Computed values

HSE06 hybrid DFT predicts that the Sn_{Ga}-Va_{Ga} complex in gallium monoarsenide (GaAs) (charge 0, spin 1, about Cs symmetry, nucleus: As with 4 Ga at 2.45 to 2.48 Å, 6.84 Å from the atom with the most spin, mean of 2 alike) (remark: probably depends on the cell's size) has an arsenic-75 quadrupolar coupling constant CQ of 15.2 MHz, an asymmetry parameter of the electric-field-gradient (EFG) tensor of 0.57, a local spin population from Voronoi analysis of 0.043 electrons, a s-orbital spin population in the atom's PAW sphere of 0.001 electrons and a p contribution to the site's PAW-sphere spin magnetisation of 0.026 electrons.